Formula; Symmetry; System; experiment; Functional; Remark; Result
CuAg; P4/nmm, no. 129; -; -; TM; -; volume 14.0 Å³ per atom
W2ZrTa3; P4/mmm, no. 123; -; -; EAM (force field); -; lowest optical phonon at the zone centre (negative if imaginary) 78.40 cm⁻¹
Na2TlInF6; R3; +3% shear strain between [0001] and [11-20]; -; r2SCAN+D4; -; calculated smallest direct gap 4.689 eV
NaCsPH; P3m1, no. 156; pressure: 3 GPa; -; PBEsol+D4; -; calculated band gap 1.37 eV
alpha-B; R-3m; +0.75% uniaxial strain along [11-20]; "unstrained B (R-12 (rhombohedral), R-3m): density 2.46 g/cm³ (single crystal); unstrained B (α-rhombohedral, R-3m): a = 4.908, c = 12.567 Å (hexagonal axes)"; r2SCAN meta-GGA; -; "lattice constant a 4.902 Å; lattice constant c 12.51 Å; density 2.470 g/cm³; mean distance to the nearest neighbour 1.721 Å; shortest distance from B to its first shell of neighbours 1.668 Å; longest distance from B to its first shell of neighbours 2.044 Å"
ordered CdS0.25Se0.25Te0.5; P-42m, no. 111; -; -; DFT (PBEsol); -; "elastic constant C13 41.77 GPa; elastic constant C33 58.79 GPa; elastic constant C44 19.92 GPa; Poisson's ratio (Hill average) 0.361; longitudinal speed of sound in a polycrystal 3.465 km/s; transverse speed of sound in a polycrystal 1.618 km/s"
Al5N4As; Imm2; -; -; HSE06 hybrid DFT; -; calculated band gap 0.00 eV
SnOsNbLi; F-43m, no. 216; -; -; r2SCAN meta-GGA; -; volume 15.8 Å³ per atom
Zr3YN4; Pm-3m, no. 221; -; -; r2SCAN meta-GGA; -; bulk modulus 238 GPa
Fe3V; Pm-3m, no. 221; +1% [111] uniaxial strain; -; CHGNet 0.3.0 (machine-learned potential); -; "energy relative to the unstrained cell 0.746 meV/atom; uniaxial stress, positive in tension 1.927 GPa"
CuSnAsSe; R3m; -; -; DFT-LDA; -; volume 23.3 Å³ per atom
ordered LiMg0.5Hg0.5F3; R3, no. 146; -; -; rev-vdW-DF2; -; calculated band gap 2.82 eV
Sc3HfZr2Ni6; C2/m; +2% biaxial strain in the (001) plane; -; r2SCAN meta-GGA; -; "longest distance from Hf to its first shell of neighbours 2.808 Å; strain normal to the (001) plane -2.255 %"
VTiB4; P6/mmm, no. 191; (1,1) superlattice; -; DFT (PBEsol); -; resistivity times mean free path, ρλ (along c) 10.25 10⁻¹⁶ Ω m²
TaCuIr2; Fm-3m, no. 225; -; -; MS0; -; volume 14.2 Å³ per atom
KAgF6; R-3m; at 1.5 GPa; -; DFT (PBEsol); -; volume 14.1 Å³ per atom
V3HfC2N2; Pmmm, no. 47; -; -; r2SCAN+SOC; -; calculated band gap 0.00 eV
SnAg2MgSe4; I-42m, no. 121; -; -; HSE06 hybrid DFT; -; "lattice constant a 5.952 Å; lattice constant c 12.48 Å; density 5.068 g/cm³; mean distance to the nearest neighbour 2.586 Å; shortest distance from Mg to its first shell of neighbours 2.608 Å; longest distance from Mg to its first shell of neighbours 2.608 Å"
Rb2ZrCl6; P-3m1; -; -; LAK; -; calculated smallest direct gap 4.106 eV
Ba3SeTe2; Immm; -; -; r2SCAN meta-GGA; -; highest zone-centre vibration of the computed cell 120.0 cm⁻¹
CaSrSb; I4/mmm, no. 139; -; -; r2SCAN meta-GGA; -; formation energy -1.12 eV per atom
CdHg3O4; Pm; +2% biaxial strain in the (010) plane, other dimensions held; -; PET-MAD-S 1.6+D3(BJ) (machine-learned potential); without LO-TO splitting; highest zone-center phonon frequency 575 cm⁻¹
In2BaS2Se2; Cccm, no. 66; -; -; r2SCAN meta-GGA; -; static dielectric constant 9.3
In3CuSb2Te2; P-4m2, no. 115; -2% [100] uniaxial strain; -; PET-OMAD-S (machine-learned potential); -; volume 31.9 Å³ per atom